First-principles data

formula & system & functional & remark & energy of the segregated solute minus that of the solute on a substitutional site in bulk Cu [eV] \\
\hline
Ru at the Σ27 (115)[1-10] symmetric tilt grain boundary in fcc Cu & substituting for Cu 2.0 Å from the boundary plane, one solute atom per 1.00 nm² & r²SCAN & this method missed its lab check & 0.00 \\